compound & symmetry & case & functional & remark & result \\
\hline
monoclinic zirconia & - & interstitial Sn (Sn_i) diffusion, path: the lowest for long-range travel along one line, charge 0 & r²SCAN & a rival form or path lies close; not checked against measurements & migration volume (positive if pressure raises the barrier) 10.0 Å³; dE_m/dε for in-plane biaxial strain, (001) plane (ε > 0 in tension) -116 meV/%; strain derivative of the migration barrier for uniaxial stress along [100] (tensile strain positive) -67 meV/% \\
diamond-cubic Ge & Fd-3m & V migration by the interstitial mechanism, path: the lowest for long-range travel, charge +1 & DD-r²SCAN & the same calculation in r2SCAN missed its lab check & migration volume (positive if pressure raises the barrier) 8.5 Å³; strain derivative of the migration barrier for biaxial strain in the (001) plane (tensile positive), minimum over orientations -52 meV/%; biaxial strain sensitivity of the activation energy for migration, (001) plane, tension positive, signed maximum over orientations -50 meV/%; minimum strain derivative of the migration barrier over orientations, uniaxial stress along [110] (tensile strain positive) -39 meV/%; max. dE_m/dε over orientations (uniaxial stress ∥ [110], tensile ε > 0) -13 meV/% \\
fcc copper & - & diffusion of Cu-site Ge via Cu vacancies, path: the lowest for long-range travel & r²SCAN & a rival form or path lies close; the same calculation in PBEsol missed its lab check & migration volume (positive if pressure raises the barrier) 2.0 Å³; strain derivative of the migration barrier for biaxial strain in the (111) plane (tensile positive), minimum over orientations -29 meV/%; biaxial strain sensitivity of the activation energy for migration, (111) plane, tension positive, signed maximum over orientations -21 meV/%; minimum strain derivative of the migration barrier over orientations, uniaxial stress along [100] (tensile strain positive) -56 meV/%; max. dE_m/dε over orientations (uniaxial stress ∥ [100], tensile ε > 0) 23 meV/% \\
3C-SiC & F-43m & N migration by the vacancy mechanism, path: the lowest for long-range travel, on C's site, paired with a vacancy of C, charge +2 & GGA-PBEsol & a rival form or path lies close; the pair may not be bound; not checked against measurements & migration volume (positive if pressure raises the barrier) 1.6 Å³; strain derivative of the migration barrier for biaxial strain in the (001) plane (tensile positive), minimum over orientations -205 meV/%; biaxial strain sensitivity of the activation energy for migration, (001) plane, tension positive, signed maximum over orientations 301 meV/%; minimum strain derivative of the migration barrier over orientations, uniaxial stress along [110] (tensile strain positive) -160 meV/%; max. dE_m/dε over orientations (uniaxial stress ∥ [110], tensile ε > 0) 178 meV/% \\
wurtzite GaN & P63mc & S migration by the interstitial mechanism, path: the lowest for long-range travel within one plane, charge 0 & HSE & a rival form or path lies close; not checked against measurements & migration volume (positive if pressure raises the barrier) -0.7 Å³; dE_m/dε for in-plane biaxial strain, (001) plane (ε > 0 in tension) -18 meV/%; minimum strain derivative of the migration barrier over orientations, uniaxial stress along [100] (tensile strain positive) -41 meV/%; max. dE_m/dε over orientations (uniaxial stress ∥ [100], tensile ε > 0) 64 meV/% \\
hexagonal lanthanum oxide & P-3m1 & diffusion of O-site C via O vacancies, path: the lowest for long-range travel within one plane, charge 0 & HSE & a rival form or path lies close; not checked against measurements & migration volume (positive if pressure raises the barrier) -3.2 Å³; dE_m/dε for in-plane biaxial strain, (001) plane (ε > 0 in tension) 7 meV/%; minimum strain derivative of the migration barrier over orientations, uniaxial stress along [100] (tensile strain positive) -8 meV/%; max. dE_m/dε over orientations (uniaxial stress ∥ [100], tensile ε > 0) 19 meV/% \\
cubic yttrium oxide & Ia-3 & interstitial Cl (Cl_i) diffusion, path: the lowest for long-range travel, charge -1 & GGA-PBEsol & a rival form or path lies close; not checked against measurements & migration volume (positive if pressure raises the barrier) 2.3 Å³; strain derivative of the migration barrier for biaxial strain in the (001) plane (tensile positive), minimum over orientations -66 meV/%; biaxial strain sensitivity of the activation energy for migration, (001) plane, tension positive, signed maximum over orientations 56 meV/%; minimum strain derivative of the migration barrier over orientations, uniaxial stress along [110] (tensile strain positive) -56 meV/%; max. dE_m/dε over orientations (uniaxial stress ∥ [110], tensile ε > 0) 45 meV/% \\
ferroelectric orthorhombic hafnium oxide & - & interstitial Mn (Mn_i) diffusion, path: the lowest for long-range travel along one line, charge 0 & r²SCAN & a change of spin could lower the barrier; a rival form or path lies close; not checked against measurements & migration volume (positive if pressure raises the barrier) 4.9 Å³ \\
wurtzite zinc oxide & P6_3mc & interstitial Cu (Cu_i) diffusion, path: the lowest for long-range travel within one plane, charge +1 & GGA-PBEsol & a rival form or path lies close; not checked against measurements & migration volume (positive if pressure raises the barrier) -2.5 Å³; dE_m/dε for in-plane biaxial strain, (001) plane (ε > 0 in tension) 6 meV/%; minimum strain derivative of the migration barrier over orientations, uniaxial stress along [100] (tensile strain positive) -8 meV/%; max. dE_m/dε over orientations (uniaxial stress ∥ [100], tensile ε > 0) 8 meV/% \\
B1 titanium carbide & - & interstitial N (N_i) diffusion, path: the lowest for long-range travel & r²SCAN & a rival form or path lies close; not checked against measurements & migration volume (positive if pressure raises the barrier) 2.1 Å³; strain derivative of the migration barrier for biaxial strain in the (001) plane (tensile positive), minimum over orientations -60 meV/%; biaxial strain sensitivity of the activation energy for migration, (001) plane, tension positive, signed maximum over orientations -39 meV/%; minimum strain derivative of the migration barrier over orientations, uniaxial stress along [100] (tensile strain positive) -33 meV/%; max. dE_m/dε over orientations (uniaxial stress ∥ [100], tensile ε > 0) -16 meV/% \\
diamond cubic Si & Fd-3m & Cl migration by the interstitial mechanism, path: the lowest for long-range travel, charge +1 & DD-r²SCAN & the same calculation in r2SCAN missed its lab check & migration volume (positive if pressure raises the barrier) 2.8 Å³; strain derivative of the migration barrier for biaxial strain in the (001) plane (tensile positive), minimum over orientations -61 meV/%; biaxial strain sensitivity of the activation energy for migration, (001) plane, tension positive, signed maximum over orientations 54 meV/%; minimum strain derivative of the migration barrier over orientations, uniaxial stress along [110] (tensile strain positive) -57 meV/%; max. dE_m/dε over orientations (uniaxial stress ∥ [110], tensile ε > 0) 60 meV/% \\
2H-aluminum nitride & - & diffusion of Al-site B via Al vacancies, path: the lowest for long-range travel within one plane, charge -3 & GGA-PBEsol & a rival form or path lies close; not checked against measurements & migration volume (positive if pressure raises the barrier) 0.3 Å³; dE_m/dε for in-plane biaxial strain, (001) plane (ε > 0 in tension) 31 meV/%; minimum strain derivative of the migration barrier over orientations, uniaxial stress along [100] (tensile strain positive) -34 meV/%; max. dE_m/dε over orientations (uniaxial stress ∥ [100], tensile ε > 0) 38 meV/% \\